| formula | symmetry | case | theory | result |
|---|---|---|---|---|
| AuCu2Zn | P4/mmm | - | hybrid DFT (HSE06) | lowest optical phonon at the zone centre (negative if imaginary) 106.6 cm⁻¹ |
| CuAu | P6/mmm, hexagonal | - | DFT (r2SCAN) | lowest optical phonon at the zone centre (negative if imaginary) -42.68 cm⁻¹ |
| BCl3 | P63/m | - | rVV10 | lowest optical phonon at the zone centre (negative if imaginary) 44.25 cm⁻¹ |
| Ga3AlN3As | Pm, monoclinic | +2.4% isotropic strain within the (001) plane | DFT (r2SCAN) | lowest optical phonon at the zone centre (negative if imaginary) 76.09 cm⁻¹ |
| K2CdSnS4 | C2, monoclinic | -0.8% axial strain in the [010] direction | DFT (r2SCAN) | lowest optical phonon at the zone centre (negative if imaginary) 62.26 cm⁻¹; mean electronic relative permittivity 4.212; long-wavelength refractive index (mean over directions) 2.052 |
| Fe4Al3 | I4/mmm, tetragonal | +4.5% axial strain in the [001] direction | DFT (r2SCAN) | lowest optical phonon at the zone centre (negative if imaginary) 124.8 cm⁻¹ |
| Li2BaTiO4 | I-42m | -0.75% uniaxial strain along [001] | DFT (r2SCAN) | lowest optical phonon at the zone centre (negative if imaginary) 140.5 cm⁻¹; mean electronic relative permittivity 3.496; long-wavelength refractive index (mean over directions) 1.870; birefringence (extraordinary less ordinary index) 0.035 |
| Cs2TiSe3 | Cmcm, orthorhombic | -2% isotropic strain within the (010) plane | DFT (PBEsol) | lowest optical phonon at the zone centre (negative if imaginary) 24.86 cm⁻¹ |